Zr₅Te₄ (I4/m, tetragonal), Ca_Zr defect (12-fold site), 1 in every 15 substituted by DFT-PBEsol -> density of states within about 0.4 eV of the Fermi level 0.696 states/eV per atom
Ag₅Pt₇ (C2/m, monoclinic), (001) face, film 13.7 angstroms in thickness by MACE-MPA-0 (machine-learned potential) -> surface energy 1.2 J/m²